Calculated properties

crystal	symmetry	system	method	remark	result
Tl2PdFBr3	Amm2, no. 38	S atom occupying a Br lattice site (site 1 of 2), 1 in every 12 substituted	DFT-LDA	doubtful: the moment doesn't fit the electron count, so bands are partly filled on this k-mesh	total spin magnetic moment of the cell 0.630 Bohr magnetons; largest atomic spin magnetic moment 0.344 Bohr magnetons
KNaZnSe2 (001) surface	C2/c, no. 15	t_film = 5.4 Å	DFT-LDA	doubtful: it includes the strain energy of another functional's geometry	surface energy per unit area 0.4 J/m²
YPd2Ga (100) surface	Pnma, no. 62	t_film = 10.9 Å	HSE06 hybrid DFT	doubtful: it includes the strain energy of another functional's geometry	surface energy per unit area 1.5 J/m²
AgBrCl	Cm	sheet, 1 layer	mBEEF	doubtful: it includes the strain energy of another functional's geometry	E_f -0.4 eV per atom
WMoSeTe3	Pmm2, no. 25	neutral missing Te atom (site 3 of 3), 24-atom host supercell, chemical potentials taken from the elemental phases	r²SCAN+rVV10	-	formation energy E_f 2.8 eV
ScAu5	C2/m	-	BLYP	-	density of states within about 0.2 eV of the Fermi energy 0.414 states/eV per atom
NaTaBr6	C2/m, no. 12	-	r²SCAN+D3(BJ)	doubtful	orientationally averaged effective hole mass (harmonic average) 2.000 m_0
cubic Laves phase NbCo2	-	Ru atom occupying a Co lattice site, 1 in every 16 substituted	rMS-RPBEl	-	density of states within about 0.4 eV of the Fermi energy 1.426 states/eV per atom
disilver sulfide (Ag2S)	P212121, no. 19	(001) facet, t_film = 7.1 Å	HSE06 hybrid DFT	doubtful: it includes the strain energy of another functional's geometry	surface energy per unit area 0.2 J/m²
TaCrGe	-	(10-10) film, ~12 Å thick, indexed on the ordered crystal's axes, outermost Ta replaced by Zr	GGA-PBEsol	-	E_vac − E_F 4.0 eV
NbMo2CrN4	P3m1, no. 156	F atom occupying a N lattice site (next to 6 Mo), 1 in every 16 substituted	HSE06 hybrid DFT	doubtful: the cells may differ in a second way, such as a distortion that only some of them made, so their differences needn't come from the stated change	density of states within about 0.4 eV of the Fermi energy 0.372 states/eV per atom
V12Al3Ge	Pmmm	Ga substituting for Al (site 2 of 2), 1 in 6	r2SCAN meta-GGA	-	density of states within about 0.4 eV of the Fermi energy 1.281 states/eV per atom
ZrMn6GaSn5	P-6m2	neutral Sn interstitial, 39-atom cell	r2SCAN meta-GGA	-	maximum displacement of a host atom from its unrelaxed position 3.684 Å
Cr3Si-type trimolybdenum silicide	-	vanadium atom occupying a Si lattice site, 1 in every 8 substituted	r²SCAN+SOC	-	density of states within about 0.4 eV of the Fermi energy 0.545 states/eV per atom
Cu3Si2	R-3m, no. 166	neutral missing Si atom, supercell size: 35 atoms	r²SCAN+D4	-	density of states within about 0.4 eV of the Fermi energy 0.286 states/eV per atom
MgSc4In3	Pmma, no. 51	-	WC	-	density of states within about 0.4 eV of the Fermi energy 0.851 states/eV per atom
TlCu3Se2	-	(100) film, film thickness ~14 Å	HSE06 hybrid DFT	-	electron affinity (EA) 3.6 eV
TaWS4	R3m, no. 160	As atom occupying a S lattice site (site 4 of 4), 1 in every 16 substituted	r²SCAN+SOC	-	density of states within about 0.4 eV of the Fermi energy 0.323 states/eV per atom
Sr2IrGe	Amm2, no. 38	-	MACE-MPA-0 (machine-learned potential)	-	bulk modulus B 40 GPa
L12 lanthanum tristannide	-	neutral missing Sn atom, in the tin-rich limit, using a cell of 32 atoms	PET-OMAD-S (machine-learned potential)	-	formation energy E_f 0.4 eV
Ca4Zn3Sn	R-3m, no. 166	-	GGA-PBEsol	-	average volume per atom 25 A^3/atom
ZrPd6In	P4/mmm, no. 123	Nb atom occupying a Zr lattice site, 1 in every 4 substituted	MACE-MPA-0 (machine-learned potential)	-	substitution energy E_sub 1.5 eV
K2HgGeSe4 (100) surface	I-42m, no. 121	t_film = 4.0 Å	vdW-DF3-opt1	-	electron affinity (EA) 3.6 eV
Cd3Zn4Te7	R3m, no. 160	neutral missing Te atom (site 6 of 7), 42-atom host supercell, chemical potentials taken from the elemental phases	HSE06 hybrid DFT	doubtful: it includes the strain energy of another functional's geometry	formation energy E_f 2.7 eV
Zn3S2Te (100) surface	Imm2, no. 44	t_film = 9.9 Å	r2SCAN meta-GGA	-	electron affinity (EA) 3.3 eV
Cd5S2Se3 (11-20) surface	R3m, no. 160	t_film = 8.5 Å	GGA-PBEsol	-	surface energy per unit area 0.4 J/m²
BaSr2RhO5 (010) surface	Immm, no. 71	t_film = 5.9 Å	r2SCAN meta-GGA	-	E_vac − E_F 3.4 eV
calcium tellurate (CaTeO4)	P2/c, no. 13	Sb atom occupying a Ca lattice site, 1 in every 8 substituted	GGA-PBEsol	doubtful: two programs disagree under PBEsol	substitution energy E_sub 5.4 eV
rutile VO2	P42/mnm	Se substituting for O, 25% Se	HISS	-	total spin magnetic moment of the cell 2.286 Bohr magnetons; largest atomic spin magnetic moment 1.233 Bohr magnetons
CaCoAsO4F	C2/c, no. 15	neutral missing Ca atom, 32-atom host supercell, chemical potentials taken from the elemental phases	r²SCAN+rVV10	doubtful: the cell isn't fully relaxed	formation energy E_f 8.0 eV
KTlCl2	R-3m	neutral K vacancy, 28-atom cell, from the pure elements	HSE06 hybrid DFT	doubtful: it includes the strain energy of another functional's geometry	formation energy E_f 5.0 eV
Ba4AsSe2	P21/m	neutral As vacancy, 28-atom cell	HSE06 hybrid DFT	-	density of states within about 0.4 eV of the Fermi energy 0.625 states/eV per atom